Simulation summary

In₂AgCu (Amm2, orthorhombic) by r2SCAN → NN Cu–Ag separation 2.68 Å, NN Cu–In separation 2.72 Å, NN Ag–In separation 2.84 Å
InK₆P₃ (P1, triclinic) by r2SCAN+rVV10 → NN In–P separation 2.52 Å, NN K–P separation 3.15 Å, K–K nearest-neighbor distance 3.19 Å